Computed values

Calculations on Ag₂ZnSiSe₄ [Pmn2₁, No. 31] with rev-vdW-DF2 (remark: doubtful: it includes the strain energy of another functional's geometry) yield a ΔEf of -0.32 eV/atom.
With DFT-r2SCAN, we obtain for Ga₃P₂As [P3m1, No. 156] (biaxially strained by +3% in the (0001) plane) a volume of 22.1 Å3/atom.
With TASK, we obtain for BaSrSn [F4̄3m, No. 216] a directional harmonic mean hole mass ⟨1/mh*⟩⁻¹ of 0.755 m0.
Calculations on BaPdZn₂ [R3̄m, No. 166] (biaxially strained by +3.6% in the (0001) plane) with PET-OMAD-S (machine-learned potential) (remark: without LO-TO splitting) yield a maximum zone-center phonon frequency (no LO-TO splitting) of 146 cm^-1.
Calculations on Ag₂CuAsTe₄ [I4̄, No. 82] with PET-OMAD-S (machine-learned potential) (remark: without LO-TO splitting) yield a maximum zone-center phonon frequency (no LO-TO splitting) of 195 cm^-1.
With DFT-r2SCAN, we obtain for Pb₃ZnSe₄ [Amm2, No. 38] a ΔEf of -0.61 eV/atom.
With r²SCAN0, we obtain for Ga₄AlBAs₆ [P3m1, No. 156] (at the lattice parameters of Ga₄AlBP₆) a calculated minimum direct band gap of 1.755 eV.
Calculations on HfMoS₃Te [P3m1, No. 156] with optB86b-vdW (remark: doubtful: it includes the strain energy of another functional's geometry) yield a ΔEf of -1.06 eV/atom.
With DFT-r2SCAN, we obtain for Cs₂KRbCa₄Sb₄ [I4mm, No. 107] (-0.5% [100] uniaxial strain) a volume of 41.9 Å3/atom.
Calculations on Co₂AlSi₂ [P3̄m1, No. 164] (biaxially strained by +3% in the (0001) plane) with DFT-PBEsol yield a volume of 12.6 Å3/atom.
Calculations on Co₃Si [P6₃/mmc, No. 194] (-1.2% [0001] uniaxial strain) with DFT-PBEsol yield a lowest optical-branch frequency at the BZ center (negative for an imaginary mode) of 46.32 cm^-1.
With DFT-r2SCAN, we obtain for Zr₂Se [P3̄m1, No. 164] (at the lattice parameters of Zr₂S) a density of states within about 0.2 eV of the Fermi energy of 0.327 states/eV per atom and a Fermi-surface average of vF of 3.169 10⁵ m/s.
Calculations on GaAl3PSb3 [Pm] with DFT-PBEsol yield an electron band mass of 0.15 m0.
Calculations on YPtInAl₄ [P4/mmm, No. 123] with DFT-r2SCAN yield a volume of 19.1 Å3/atom.
With DFT-PBEsol, we obtain for Mg₄TaNbN₆ [C2, No. 5] an electron band mass of 0.39 m0.
With DFT-PBEsol, we obtain for Y3Sc3AuSi2 [P-62m] a bulk modulus of 80 GPa.